Computed values

| Formula | Space group | System | Theory | Computed max. energy gap near EF [eV] | Computed occupied-unoccupied gap [eV] | experimental value |
|---|---|---|---|---|---|---|
| Pb2ZrTiO6 | Cm, #8 | neutral missing oxygen atom (next to 2 Zr), 30-atom cell | HSE06 | 2.183 | 1.470 | - |
| AlN | - | substitutional arsenic impurity at the nitrogen site, 1 in 18 | HSE06@PBE | 4.009 | 4.009 | undoped AlN (adamantine, P63mc): band gap 6.2 eV (300 K) |